Calculated properties

formula & case & functional & remark & Si(attacked)–Si(leaving) distance [Å] & internuclear distance r between the attacked silicon and the chlorine of the attacking molecule [Å] & distance between the Cl of the molecule and the transferred H [Å] & distance of the transferred hydrogen atom from the leaving silicon atom [Å] \\
\hline
hydrogenated amorphous silicon, with 10% H (modelled as H12Si108) & reaction Si-Si + HCl → Si-Cl + H-Si of one molecule with one Si-Si bond, at one 2.33 Å bond picked for a low transition state, with the attacked Si bonded to 4 Si, and the leaving Si to 4 Si at angles of 89°, 111° and 134° to the bond, with the molecule beside it, before it reacts & r2SCAN+rVV10 & a learned potential made the glass & 2.33 & 3.48 & 1.30 & 2.72 \\